Calculated properties

transition-state theory on r2SCAN+rVV10 predicts that the reaction O-H* + MoF6 → O-MoF5* + HF at a full inhibitor layer of bis(dimethylamino)dimethylsilane (bound by SiMe2(NMe2)2 + H* → SiC4H12N* + C2H7N; 2.1 per nm²) on amorphous SiO2 with 4.1 OH per nm² (1.45 nm² cell, gas at 10 Pa) (remark: not checked against measurements; one patch of a glass that a learned potential made; the slab has a lower form; with estimated vibrations) has a base-10 logarithm of the per-site net rate in s⁻¹ at 250 °C, assuming no competing reactions of -6.0, a base-10 logarithm of the per-site net rate in s⁻¹ at 400 °C, assuming no competing reactions of -4.8 and a base-10 logarithm of the per-site net rate in s⁻¹ at 550 °C, assuming no competing reactions of -4.0.